First-principles data

## WScO4 (Cmmm)
PBEsol results
bulk modulus: 214 GPa